Calculated properties

formula  symmetry  case  theory  remark  E_f [eV/atom]
RuZnP₂  R3m  -  PBEsol  -  -0.02
B2NAs  P-6m2  -  LDA  -  0.63
WSe₂  -  nanosheet  r²SCAN  doubtful: it includes the strain energy of another functional's geometry  -0.50
CdSnSTe  P3m1  -  PBEsol  -  -0.27
WReS3Te  P3m1  -  vdW-DF-C09  doubtful: it includes the strain energy of another functional's geometry  -0.55
WVC  P3m1  -  PBEsol  doubtful: it includes the strain energy of another functional's geometry  -0.33
In₂Zn₃S₆  P3m1  -  PBE+D3  doubtful: it includes the strain energy of another functional's geometry  -0.76
SnSi₂CGe₂  P3m1  -  PBE  -  0.48
In2GaSb3  Imm2  -  SevenNet-0 (machine-learned potential)  -  -0.12
BiGaAu₂Gd₂  P6̄m2  -  PET-OMat-S (machine-learned potential)  -  -0.67
VMoGeSi3  Amm2  -  PBEsol  -  -0.45
CoZrHfP  P2₁/m  -  PW91  -  -0.93
Ni₄CoNb₃Si₄  Pm  -  PET-OMat-S (machine-learned potential)  -  -0.61
PbCdLi₂  Fm3̄m  -  PBEsol  -  -0.29
VTi₃HfN₅  Cm  -  LAK  doubtful: it includes the strain energy of another functional's geometry  -1.67
ScSbTe₃  Immm  -  SevenNet-l3i5 (machine-learned potential)  -  -0.47